Computed values

## perovskite (SrTiO3)_8 containing 4 Sr-site Ba and 4 Ti-site Hf, a single unstressed quasirandom cell of Cc symmetry, pseudocubic lattice parameters a ≤ b ≤ c
DFT-LDA results
remark: not checked against measurements
unit-cell edge length a: 3.986 Å
length of lattice vector b: 4.007 Å
cell length c: 4.007 Å
volume per formula unit: 64.01 Å^3
average bond angle at anions shared by neighboring octahedra: 168.1 °
maximum deviation from 90° of the angles between lattice vectors: 0.2 °

## sphalerite-structure AlN:(Be,Si) with 8.33 at.% Be and 8.33 at.% Si relative to all cations, zero external stress, random alloy modelled by one Al40Be4Si4N48 SQS
DFT-LDA results
remark: not checked against measurements
unit-cell edge length a: 4.295 Å

## zinc blende ZnS with Mg on 16.7% of the cation sites, stress-free, one quasi-random Zn40Mg8S48 cell
r2SCAN meta-GGA results
remark: not checked against measurements
unit-cell edge length a: 5.435 Å

## Zn-Hf co-doped h-BN-like AlN (8.33% Zn, 8.33% Hf of cation sites), constrained to be planar, 0% biaxial strain relative to the wurtzite phase's (0001) plane, one Al40Zn4Hf4N48 SQS cell
r2SCAN meta-GGA results
remark: not checked against measurements
unit-cell edge length a: 3.166 Å
c-axis length: 4.544 Å

## ZB ZnO containing zirconium dopants on 4.17% of cation sites and compensating cation vacancies at a site fraction of 4.17%, zero external stress, random alloy modelled by one Zn44Zr2O48 SQS
r2SCAN+rVV10 results
remark: not checked against measurements
unit-cell edge length a: 4.535 Å

## ZnO in the flat-layer P6_3/mmc-type hexagonal structure (planarity imposed), 8.33% of cation sites occupied by Be, -3% biaxial strain relative to the wurtzite phase's (0001) plane, one Zn44Be4O48 SQS cell
r2SCAN+rVV10 results
remark: not checked against measurements
unit-cell edge length a: 3.083 Å
c-axis length: 5.655 Å

## ZnS in the flat-layer P6_3/mmc-type hexagonal structure (planarity imposed), 41.7% of cation sites occupied by Cd, zero external stress, random alloy modelled by one Zn28Cd20S48 SQS
DFT-LDA results
remark: not checked against measurements
unit-cell edge length a: 4.077 Å
c-axis length: 5.627 Å

## (100)-oriented anatase TiO2/GeO2 superlattice, 2 and 1 cation planes in turn, stress-free, space group Imma, the ideal anatase cell's axes
DFT (PBEsol) results
remark: not checked against measurements
unit-cell edge length a: 3.728 Å
length of lattice vector b: 3.774 Å
cell length c: 9.464 Å
volume per formula unit: 33.29 Å^3

## wurtzite ZnS with Cd on 16.7% of the cation sites, stress-free, one quasi-random Zn40Cd8S48 cell
DFT (PBEsol) results
remark: not checked against measurements
unit-cell edge length a: 3.837 Å
c-axis length: 6.289 Å

## non-centrosymmetric orthorhombic Pca21 Hf0.5Zr0.5O2 co-substituted with N on 3.12% of the anion positions and F on 3.12% of the anion positions, zero external stress, random alloy modelled by one Hf16Zr16O60N2F2 SQS
HSE06 hybrid DFT results
remark: not checked against measurements
unit-cell edge length a: 5.257 Å
unit-cell dimension along the b axis: 5.053 Å
c-axis length: 5.087 Å

## vanadium aluminum carbide in P63/mmc, MAX-phase structure
DFT (PBEsol) results
lattice parameter along the a axis: 2.879 Å
unit cell dimension c: 13.030 Å
experimental value: a = 2.91, c = 13.1 Å (MAX phase, single crystal)

## Zn-Hf co-doped h-BN-like AlN (16.7% Zn, 16.7% Hf of cation sites), constrained to be planar, -1% biaxial strain relative to the wurtzite phase's (0001) plane, one Al32Zn8Hf8N48 SQS cell
r2SCAN+rVV10 results
remark: not checked against measurements
unit-cell edge length a: 3.181 Å
c-axis length: 4.680 Å